Calculated properties

With HISS, we obtain for platinum at an interstitial site (Ptᵢ) in α-quartz SiO₂ in P3₂21 (net spin 0 μB at charge 0 and 1 μB at charge -1) (remark: one charge is never the lowest (negative U); one vibration describes it poorly; such values missed their lab check) a Huang–Rhys factor for lattice relaxation after the charge-state change -1 → 0, evaluated in charge state 0 of 130, a 1D effective phonon energy ħΩ, charge 0, 0/-1 CCD of 14 meV, a 1D effective phonon energy ħΩ, charge -1, 0/-1 CCD of 12 meV and a 0 K emission peak width (FWHM) for capture of a VBM hole by the -1 charge state of 0.54 eV.
With HSE06, we obtain for selenium at the oxygen position (Se_O) in monoclinic HfO₂ (on the O site with 4 Hf neighbours at a mean 2.20 Å, net spin 0 μB at charge +6 and 1 μB at charge +5, in a metastable form at charge +6) (remark: it has rearranged away from the named sites; one charge is never the lowest (negative U); an unsure charge correction; one vibration describes it poorly; such values missed their lab check) a Huang–Rhys factor for lattice relaxation after the charge-state change +5 → +6, evaluated in charge state +6 of 75, a 1D effective phonon energy ħΩ, charge +6, +6/+5 CCD of 21 meV, a Huang–Rhys factor for lattice relaxation after the charge-state change +6 → +5, evaluated in charge state +5 of 160 and a 1D effective phonon energy ħΩ, charge +5, +6/+5 CCD of 18 meV.
Calculations on the vacancy–hydrogen complex (Vac_O–Hᵢ) in monoclinic Ga₂O₃ (on the O site with 3 Ga neighbours at a mean 1.91 Å, net spin 0 μB at charge +3 and 1 μB at charge +2, in a metastable form at charge +3) with DD-r2SCAN (remark: it has rearranged away from the named sites; one charge is never the lowest (negative U); the pair isn't bound at some charges; one vibration describes it poorly; such values missed their lab check) yield a Huang–Rhys factor for lattice relaxation after the charge-state change +2 → +3, evaluated in charge state +3 of 66, a 1D effective phonon energy ħΩ, charge +3, +3/+2 CCD of 27 meV and a 1D effective phonon energy ħΩ, charge +2, +3/+2 CCD of 31 meV.
With HSE06, we obtain for the boron–hydrogen complex (B_Si–Hᵢ) in beta-Si₃N₄ (net spin 1 μB at charge -1 and 0 μB at charge -2, in a metastable form at charge -2) (remark: one charge is never the lowest (negative U); it has rearranged away from the named sites; the pair isn't bound at some charges; one vibration describes it poorly; such values missed their lab check) a Huang–Rhys factor for lattice relaxation after the charge-state change -2 → -1, evaluated in charge state -1 of 37, a 1D effective phonon energy ħΩ, charge -1, -1/-2 CCD of 53 meV, a Huang–Rhys factor for lattice relaxation after the charge-state change -1 → -2, evaluated in charge state -2 of 16, a 1D effective phonon energy ħΩ, charge -2, -1/-2 CCD of 106 meV, a free-to-bound emission linewidth at 0 K (electron capture in charge state -1) of 0.46 eV and a 0 K emission peak width (FWHM) for capture of a VBM hole by the -2 charge state of 0.61 eV.
Calculations on selenium at the oxygen position (Se_O) in corundum (Al₂O₃) (net spin 0 μB at charge +2 and 1 μB at charge +1) with HSE06 (remark: one charge is never the lowest (negative U); a lower electronic state was found; one vibration describes it poorly; such values missed their lab check) yield a Huang–Rhys factor for lattice relaxation after the charge-state change +1 → +2, evaluated in charge state +2 of 53, a 1D effective phonon energy ħΩ, charge +2, +2/+1 CCD of 37 meV, a Huang–Rhys factor for lattice relaxation after the charge-state change +2 → +1, evaluated in charge state +1 of 91, a 1D effective phonon energy ħΩ, charge +1, +2/+1 CCD of 26 meV and a free-to-bound emission linewidth at 0 K (electron capture in charge state +2) of 0.68 eV.